Computed values

## Cr7MoN8 [Cm]
MACE-MPA-0 (machine-learned potential) results
volume: 8.5 Å³ per atom

## CdZnV4O8 [F-43m]
SevenNet-l3i5 (machine-learned potential) results
remark: without LO-TO splitting
top optical phonon: 630 cm⁻¹

## t-zirconium(IV) oxide, +2.4% biaxial strain in the (001) plane
HSE06@PBE results
calculated smallest direct gap: 5.695 eV
lab value: ZrO2 (tetragonal, P42/nmc): smallest direct gap = 5.87 eV (film, nanostructure, 5 nm layers in Al2O3 nanolaminate, Al2O3 absorption subtracted, optical transmission and reflection)

## Sc2GaAlO6 [R3], +1.5% biaxial strain in the (0001) plane
PBEsol results
strain normal to the (0001) plane: -1.185 %